First-principles data

NdInOSe2 (P4/nmm), at a pressure of 1.5 GPa
functional: PBEsol
volume: 21 Å3/atom

Ta5W (P4/mmm)
functional: HSE06
volume: 18 Å3/atom